First-principles data

PET-OMat-S (machine-learned potential) gives a neutral scandium vacancy in NiIr2ScB (P4/mmm) (vs. pure elements, 30 atoms/cell) a defect formation energy of 4.85 eV.

AM05 gives the (101) surface of TaNb9 (P4/mmm) (6.4 Å film) a DOS near EF (about ±0.2 eV) of 1.248 states/eV per atom.

r2SCAN+rVV10 predicts that a neutral nickel vacancy (site 2 of 4) in Au3Ni8Sc (R3m) (36-site supercell) has a DOS near EF (about ±0.4 eV) of 1.088 states/eV per atom.

DFT-r2SCAN gives Na2TiF6 (P-31m) an enthalpy of formation of -3.47 eV per atom.

DFT-HSE06 predicts that Hg substituting for Al in SrGaAlS4 (P4/nbm) (1 in 4) has a theoretical largest gap near EF of 2.997 eV, a theoretical gap between the highest occupied and lowest unoccupied levels of 0.000 eV, a net spin magnetization integrated over the cell of 1 μ_B and a largest atomic spin magnetic moment of 0.129 μ_B.

r2SCAN+SOC gives iridium on the silicon site in Ta2Si (ditantalum silicide) (I4/mcm) (substitution level 1/8) a ΔE_sub of 0.34 eV.

DFT-r2SCAN predicts that Nb2VB6 (R-3m) has a theoretical density of 6.315 g/cm3, a mean distance to the closest neighbouring atom of 1.961 Å, an a of 5.314 Å, a lattice constant c of 9.731 Å, an average nearest-neighbor distance around V (CN = 12) of 2.396 Å and an average nearest-neighbor distance around Nb (CN = 12) of 2.404 Å.

BLYP predicts that CrIr2 (P-62m) has a DOS near EF (about ±0.2 eV) of 0.953 states/eV per atom.

DFT (LDA) predicts that Ta3Te2 (I4/mmm) has a DOS near EF (about ±0.4 eV) of 0.553 states/eV per atom.

DFT (LDA) gives the (11-20) surface of Zr4GeC2As (P-6m2) (6.7 Å film) a DOS near EF (about ±0.2 eV) of 0.542 states/eV per atom.

PET-OMAD-S (machine-learned potential) gives Ti2ZrHfAs2 (Cmcm) an incompressibility of 131 GPa.

DFT-PBEsol gives NiBa3N2O (P4/mmm) (remark: doubtful: the moment doesn't fit the electron count, so bands are partly filled on this k-mesh) a DOS near EF (about ±0.4 eV) of 0.325 states/eV per atom, a spin polarisation near the Fermi level of 1.98 % and a largest atomic spin magnetic moment of 0.868 μ_B.